Simulation summary

* SiGe₃N₄O₂ in P1: SCAN (remark: doubtful: it includes the strain energy of another functional's geometry) ΔH_mix relative to Ge₂N₂O (Cmc21) and Si₂N₂O (Cmc21) 1.501 meV/atom
* SiGeN₂O in Cc: WC (remark: doubtful: it includes the strain energy of another functional's geometry) ΔH_mix relative to Ge₂N₂O (Cmc21) and Si₂N₂O (Cmc21) 1.107 meV/atom